| Formula | Symmetry | System | Method | Remark | Result |
|---|---|---|---|---|---|
| rhombohedral HfGaS₂ | R-3m | - | GGA-PBEsol | - | density of states within about 0.2 eV of the Fermi level 0.423 states/eV per atom; mean Fermi velocity 5.747 10⁵ m/s; shear modulus (Hill average) 16.10 GPa; Young's modulus (Hill average) 42.93 GPa; elastic constant C11 104.6 GPa; elastic constant C12 26.28 GPa |
| orthorhombic VW₃Se₈ | Pmm2 | -1.5% biaxial strain in the (010) plane | LDA | - | density of states within about 0.4 eV of the Fermi level 0.328 states/eV per atom |
| tetragonal MoPd₇ | I4/mmm | -2.25% biaxial strain in the (100) plane, other dimensions held | PET-MAD-S 1.6 (machine-learned potential) | - | energy relative to the unstrained cell 20.18 meV/atom; mean in-plane stress, positive in tension -10.29 GPa |
| MnNi5Ga4 | P4/mmm | - | AM05 | - | density of states within about 0.2 eV of the Fermi level 0.535 states/eV per atom; spin polarisation near the Fermi level -10.65 %; largest spin moment on one atom 3.482 μB |
| orthorhombic Nb₂Ni | Cmmm | Amm2 order | optB86b-vdW | - | density of states within about 0.4 eV of the Fermi level 1.106 states/eV per atom |
| TiCo2NiSi5 | P3m1 | - | GFN1-xTB (tight binding) | - | volume 14.0 Å³ per atom |
| monoclinic Cd₂Al₃GaTe₈ | C2 | - | LAK | - | theoretical band gap 2.10 eV |
| rhombohedral In₄Al₃As₄Bi₃ | R3m | on the lattice of In4Al3As4Sb3 | r²SCAN | - | density of states within about 0.4 eV of the Fermi level 0.078 states/eV per atom |
| cubic PbZrSe₃ | Pm-3m | - | SCAN+rVV10 | - | formation energy -0.78 eV per atom |
| PtCuGaCd | F-43m | - | HSE | - | formation energy -0.33 eV per atom |
| monoclinic C₂₂H₁₂S₂ | P2₁ | +3% shear strain between [010] and [100] | HSE06+D3(BJ) | doubtful: the cells may differ in a second way, such as a distortion that only some of them made, so their differences needn't come from the stated change | theoretical band gap 1.99 eV |
| FeCuGa2 | P4/mmm | +2.4% uniaxial strain along [001] | r²SCAN | doubtful: it relaxed to a cell whose proportions differ from the given one's by over 8% | theoretical band gap 0.00 eV |
| Sc3Hf2NbIr6 | Cmmm | - | MACE-MPA-0 (machine-learned potential) | - | shear modulus (Hill average) 60.36 GPa; Young's modulus (Hill average) 162.9 GPa; Poisson's ratio (Hill average) 0.349; longitudinal speed of sound in a polycrystal 4.287 km/s; transverse speed of sound in a polycrystal 2.062 km/s; elastic Debye temperature 268.7 K |
| rhombohedral NaLiCa₂I₆ | R3 | - | PET-OMat-S (machine-learned potential) | without LO-TO splitting | highest zone-center phonon 201 cm⁻¹ |
| C12H10CuN12 | P-1 | -0.75% biaxial strain in the (001) plane | r²SCAN+D3(BJ) | - | magnetic moment 0.03 μB per atom |
| orthorhombic GaSCl | Amm2 | - | HSE06+D3 | - | theoretical band gap 3.88 eV |